Computed values

WC run on PdCo₅GeSi₅ (Pmm2) finished: total magnetic moment per atom = 0.17 Bohr magnetons per atom
r2SCAN meta-GGA run on Fe₃Tl₃Ge₂O₇ (P1̄) finished: total magnetic moment per atom = 0.00 Bohr magnetons per atom